Simulation summary

RuGe4P4 [P1] was studied in r2SCAN, where its static relative permittivity equals 18.4.
Sr2NiMoO6 [I4/m] was studied in PBEsol+U, where its static relative permittivity equals 22.6.
Within r2SCAN+U and HSE06, CrP2O6 [C2/c, monoclinic] is found to have a static relative permittivity of 6.0.
CoBaTeO6 [C2, monoclinic] was studied in r2SCAN+U and HSE06, where its static relative permittivity equals 11.6.